Calculated properties

HSE gives Pb₃Cd₂Se₂Te₃ [Immm, no. 71] a calculated band gap of 0.7 eV.